Computed values

When Bi2O2(SO4) (C2/c) is calculated with r2SCAN+rVV10, the net magnetic moment is 0.0 μB per atom.
We ran r2SCAN+rVV10 on Y4SnN3 (P63/mmc) and found that its net magnetic moment is 0.0 μB per atom.
When KBaVO4 (Pnma) is calculated with r2SCAN+rVV10, the net magnetic moment is 0.0 μB per atom.
We ran r2SCAN+rVV10 on La2Cu2In (P4/mbm) and found that its net magnetic moment is 0.0 μB per atom.
When Ta2NbPt3 (Pmma) is calculated with r2SCAN, the net magnetic moment is 0.0 μB per atom.
When rhombohedral Bi (R-3m) is calculated with r2SCAN+D4, the net magnetic moment is 0.0 μB per atom.
We ran r2SCAN+rVV10 on BiInTe2 (R3m) and found that its net magnetic moment is 0.0 μB per atom.
When GdCuPb (P63/mmc) is calculated with r2SCAN, the net magnetic moment is 0.0 μB per atom.
When Mg4Ni (I4/m) is calculated with r2SCAN, the net magnetic moment is 0.0 μB per atom.
We ran r2SCANh on Ti15SnO32 (P-4m2) and found that its net magnetic moment is 0.0 μB per atom.
We ran r2SCANh on LiAg7Cd4Si4S16 (P1) and found that its net magnetic moment is 0.0 μB per atom.
We ran r2SCANh on orthorhombic diruthenium trisilicide and found that its net magnetic moment is 0.0 μB per atom.
When Ti3AsN (Cmcm) is calculated with PBEsol, the net magnetic moment is 0.0 μB per atom.
When Lu3NiRh2 (P4/mmm) is calculated with r2SCAN, the net magnetic moment is 0.0 μB per atom.
We ran r2SCAN+rVV10 on Pr12Ni6Bi (Im-3) (remark: 4f moments left out) and found that its net magnetic moment is 0.0 μB per atom.
We ran r2SCAN+rVV10 on ordered Ga0.875Al0.125P (F-43m) and found that its net magnetic moment is 0.0 μB per atom.
We ran r2SCAN on Ag2HgGeSeS3 (Pc) and found that its net magnetic moment is 0.0 μB per atom.
When TmCuGa (Pnma) is calculated with r2SCAN (remark: 4f moments left out), the net magnetic moment is 0.0 μB per atom.
When DyPdBi (F-43m) is calculated with r2SCAN (remark: 4f moments left out), the net magnetic moment is 0.0 μB per atom.
We ran r2SCAN on Tb4PTe3 (Cmmm) (remark: 4f moments left out) and found that its net magnetic moment is 0.0 μB per atom.
We ran r2SCAN on Hf3SnN (Cmcm) and found that its net magnetic moment is 0.0 μB per atom.
When Bi16PdGe16Te47 (P1) is calculated with r2SCAN+rVV10, the net magnetic moment is 0.0 μB per atom.
We ran r2SCAN on ordered Hf1.5Ti0.5N (Pm) and found that its net magnetic moment is 0.0 μB per atom.
We ran HSE06 on NaBa17Cr12S36 (C2) (remark: the magnetic order is undecided) and found that its net magnetic moment is 0.0 μB per atom.